vdW-DF3-opt2 predicts that AuPd4 (I4/mmm) has a near-Fermi-level density of states (DOS, window half-width ≈ 0.2 eV) of 1.687 states/eV per atom. PBEsol predicts that Bi$_{2}$SrS$_{6}$ (P$\bar{3}$1m, No. 162) has a near-Fermi-level density of states (DOS, window half-width ≈ 0.2 eV) of 0.456 states/eV per atom. AM05 predicts that BiYLa$_{2}$Sb (Pmc2$_{1}$, No. 26) has a near-Fermi-level density of states (DOS, window half-width ≈ 0.2 eV) of 1.099 states/eV per atom. OFR2 predicts that Pt$_{3}$PdCo$_{4}$ (P$\bar{6}$m2, No. 187) (at the lattice parameters of Co$_{4}$Ni$_{3}$Pd) has a near-Fermi-level density of states (DOS, window half-width ≈ 0.2 eV) of 0.808 states/eV per atom, a near-E$_{F}$ spin polarization of -60.09 % and a maximum local spin moment of 1.798 μB. r²SCAN gives C$_{2}$Si$_{3}$ (Imma, No. 74) (at 3 GPa) a near-Fermi-level density of states (DOS, window half-width ≈ 0.2 eV) of 0.167 states/eV per atom. r²SCAN gives Al$_{6}$CuCo (P$\bar{6}$m2, No. 187) (remark: doubtful) a near-Fermi-level density of states (DOS, window half-width ≈ 0.2 eV) of 0.357 states/eV per atom. r2SCAN+SOC predicts that Al$_{3}$Co$_{4}$Ta (I4/mmm, No. 139) has a near-Fermi-level density of states (DOS, window half-width ≈ 0.2 eV) of 0.271 states/eV per atom, a maximum local spin moment of 0.739 μB and a largest orbital moment magnitude on any atom of 0.018 μB. LDA+SOC gives Sn$_{6}$Pd (P4/mmm, No. 123) (remark: doubtful) a near-Fermi-level density of states (DOS, window half-width ≈ 0.2 eV) of 0.379 states/eV per atom. PBEsol+SOC gives inverse Heusler CoMn$_{2}$Ge (-1.5% equibiaxial strain in (001)) a near-Fermi-level density of states (DOS, window half-width ≈ 0.2 eV) of 0.805 states/eV per atom, a maximum local spin moment of 2.608 μB and a largest orbital moment magnitude on any atom of 0.024 μB. AM05 gives Ti$_{4}$O$_{5}$ (I4/m, No. 87) a near-Fermi-level density of states (DOS, window half-width ≈ 0.2 eV) of 0.441 states/eV per atom. LDA+U predicts that NiPb$_{3}$N$_{2}$O (P4/mmm, No. 123) has a near-Fermi-level density of states (DOS, window half-width ≈ 0.2 eV) of 0.238 states/eV per atom, a near-E$_{F}$ spin polarization of 28.05 % and a maximum local spin moment of 1.408 μB. r²SCAN predicts that AgZrHfMg (P4mm, No. 99) has a near-Fermi-level density of states (DOS, window half-width ≈ 0.2 eV) of 0.383 states/eV per atom and a mean carrier speed at the Fermi energy of 5.075 10⁵ m/s. PBEsol gives Cu$_{3}$AuPd (C2/c, No. 15) (+1.5% [010]/[100] shear strain) a near-Fermi-level density of states (DOS, window half-width ≈ 0.2 eV) of 0.310 states/eV per atom, an energy difference ΔE with respect to the unstrained lattice of 0.681 meV atom⁻¹ and a shearing stress (τ) of 1.099 GPa. vdW-DF-C09 predicts that Ga3BN3P (Cm) (on the lattice of Al3BN3P) has a near-Fermi-level density of states (DOS, window half-width ≈ 0.2 eV) of 0.023 states/eV per atom. AM05 predicts that Heusler GaMnCo$_{2}$ (+3.6% equibiaxial strain in (001)) has a near-Fermi-level density of states (DOS, window half-width ≈ 0.2 eV) of 0.753 states/eV per atom, a mean carrier speed at the Fermi energy of 1.664 10⁵ m/s, a near-E$_{F}$ spin polarization of 59.78 %, a maximum local spin moment of 2.675 μB, an energy difference ΔE with respect to the unstrained lattice of 21.94 meV atom⁻¹ and an average of the two in-plane principal stresses (tension taken as positive) of 9.055 GPa. In experiments on unstrained GaMnCo2 (L21, Fm-3m), the ordered moment is 3 μB (for Mn). optB88-vdW predicts that Ga$_{2}$Ir$_{2}$Mg (P4/mbm, No. 127) has a near-Fermi-level density of states (DOS, window half-width ≈ 0.2 eV) of 0.251 states/eV per atom.